{"formula": "clean Cu(111)", "case": "reaction Ru(dmbd)(CO)3 → Ru(dmbd)(CO)2* + CO* (Ru(dmbd)(CO)3 = tricarbonyl(2,3-dimethylbutadiene)ruthenium) at a full inhibitor layer of butylphosphonic acid (bound by BuPO3H2 → PC4H10O3* + ½ H2; 5.4 per nm²), less one molecule per cell,, A = 1.48 nm² per cell", "xc": "rev-vdW-DF2//r2SCAN+rVV10", "remark": "not checked against measurements; a higher saddle may lie on the way; the inhibitors move aside, over an unknown barrier; the reference layer relaxed to a lower form; the top may be a constrained point on the way into the layer", "ΔE_TS (vs. separated reactants) [eV]": 2.28}
{"formula": "α-quartz silica", "case": "scandium substituting for silicon (Sc_Si), overall spin moment 1 μB when the defect charge is 0, 0 μB when it is -1", "xc": "DD-r2SCAN", "(0/1−) charge transition level above the VBM [eV]": 3.21, "(0/1−) charge transition level below the CBM [eV]": 7.37}
{"formula": "tetragonal rutile tin dioxide", "case": "boron substituting for tin (B_Sn), defect charge -1, off-center B resembling an interstitial next to a vacancy, scattering by free carriers excluded, 1e20 defects per cm³, mean over crystal directions", "xc": "HSE06 (partly with r2SCAN force constants) + T-matrix and Boltzmann transport", "remark": "the same calculation in r2SCAN missed its lab check on dopants that give free carriers; the defect's scattering is probably a little low", "300 K lattice thermal conductivity with phonon MFPs boundary-limited to 20 nm [W/m·K]": 8.89, "300 K lattice thermal conductivity with phonon MFPs boundary-limited to 100 nm [W/m·K]": 14.1, "300 K lattice thermal conductivity with phonon MFPs boundary-limited to 1000 nm [W/m·K]": 20.8}
{"formula": "a-HfO₂ (6.7 OH/nm²)", "case": "N atom (in C8H25HfN4; bonded to 2 C and Hf, and to Hf of the surface) of reacted Hf(NMe2)4 (turned into C8H25HfN4 (with H from the slab, on Hf and O)), surface coverage 0.84 nm⁻²", "xc": "r2SCAN ΔSCF on r2SCAN+rVV10 geometries", "remark": "its lab check passed, but had no case like this; one small patch, and a learned potential made the glass; other products may be lower", "nitrogen 1s ionisation energy referred to the adsorbate-free surface's vacuum level after calibration against a single measured line [eV]": 402.43}
{"formula": "solid Ti(C5H5)(C3H3N2)Cl2 (C3H3N2 has SMILES c1cn[n-]c1)", "case": "molecular crystal, space group Pbca, 8 formula units per primitive cell", "xc": "r2SCAN+rVV10//rev-vdW-DF2", "remark": "the same calculation in rev-vdW-DF2 missed its lab check on differences between like compounds", "ΔE_sub (static, no vibrations) [kJ mol⁻¹]": 112.4, "sublimation enthalpy at 298 K, estimated as the static lattice energy magnitude minus 2RT [kJ mol⁻¹]": 107.4}
{"formula": "the reaction CH3N* → CH2N* + H* on Ni/Si-terminated NiSi(111)", "xc": "RPBE//rev-vdW-DF2", "remark": "not checked against measurements", "reaction energy relative to isolated adsorbed species, without coadsorbate interactions [eV]": -0.15}
{"formula": "gaseous RhO(OH)2", "case": "name: dihydroxooxorhodium", "xc": "ωB97M-V//ωB97X-D3(BJ)", "remark": "a ground state's spin is unsure", "O 2p character of the excess-electron orbital in the relaxed anion [%]": 49, "Rh 4d character of the excess-electron orbital in the relaxed anion [%]": 48, "root-mean-square orbital radius r_rms of the excess electron (relaxed anion) [Å]": 1.4}
{"formula": "4H-silicon carbide", "case": "oxygen–phosphorus complex (O_C–P_Si), charge-state-specific ground-state geometry", "xc": "DFT-r2SCAN", "remark": "not checked against measurements", "lowest eigenvalue of the elastic dipole tensor in charge state +2, with the Fermi level at the VBM (positive for lattice expansion) [eV]": -12.1, "middle of the three eigenvalues of the elastic dipole P, charge state q = +2, Fermi level pinned at the VBM, P > 0 for expansion [eV]": -2.1, "elastic dipole tensor, max. principal value (q = +2, E_F at VBM, > 0 for expansion) [eV]": 14.4}
{"formula": "bare Ru(0001) surface relative to amorphous SiO₂ with 4.1 OH nm⁻²", "case": "initial uptake of tricarbonyl(1,3-cyclohexadiene)ruthenium after the inhibitor trimethoxy(propyl)silane (100 Pa; a full layer wherever it stays), gas-phase precursor at a pressure of 10 Pa", "xc": "transition-state theory on r2SCAN+rVV10 (no better than guessing on published processes)", "remark": "this method missed its lab check on sticking probabilities; first steps on ideal surfaces, not a film's selectivity; one patch of a glass that a learned potential made; the limits are for a further step that takes 1 s or no time; the slab has a lower form; this approach missed its lab check on selectivity; uptake on Ru(0001) is rough; uptake on SiO2 may be too low", "lower limit of log_10[R_uptake(Ru(0001))/R_uptake(SiO₂)] at 150 °C": -10.0, "lower limit of log_10[R_uptake(Ru(0001))/R_uptake(SiO₂)] at 250 °C": -8.2, "lower limit of log_10[R_uptake(Ru(0001))/R_uptake(SiO₂)] at 350 °C": -6.9, "upper bound of log_10(r_Ru(0001)/r_SiO₂), r = uptake rate, at 150 °C": -2.2, "upper bound of log_10(r_Ru(0001)/r_SiO₂), r = uptake rate, at 250 °C": 0.5, "upper bound of log_10(r_Ru(0001)/r_SiO₂), r = uptake rate, at 350 °C": 0.2}
{"formula": "clean (100) facet of the cubic polymorph of TaN (distorted structure)", "case": "C atom (bonded to 3 H and N; one of 2 alike) of intact adsorbed SiMe3(NMe2), surface coverage 0.65 nm⁻²", "xc": "PBEsol ΔSCF on r2SCAN+rVV10 geometries", "remark": "its lab check passed, but had no case like this; the thin slab distorts; the surface is metastable, as it has a lower form; the slab is probably too thin, so it may be 0.4 eV off; at best metastable, as a reacted form is lower; the hole is probably overscreened in this small cell", "binding energy of the C 1s photoemission line (zero at the Fermi level, calibrated using one measured line) [eV]": 286.72}
{"formula": "a-Ta₂O₅ (4.7 OH/nm²)", "case": "HfCl4 adsorbed on a full inhibitor layer of aniline (bound by aniline + OH* → C6H6N* + H2O; 3.9 per nm²), A = 1.27 nm² per cell", "xc": "rev-vdW-DF2//r2SCAN+rVV10", "remark": "not checked against measurements; one patch of a glass that a learned potential made; the slab has a lower form", "molecular E_ads, negative for exothermic adsorption [eV]": -0.51}
{"formula": "non-polar Pbcn phase of HfO₂ with 3.12% of the cations replaced by Ca and 1.56% of the O sites vacant for charge compensation", "case": "lattice-matched to the polar phase's (111) plane under +3% biaxial strain, own minimum-energy orientation, cation disorder from a single Hf₃₁CaO₆₃ SQS", "xc": "DFT-PBEsol", "remark": "not checked against measurements", "total energy difference with respect to the Pca2_1 ferroelectric film [meV per formula unit]": 36.0}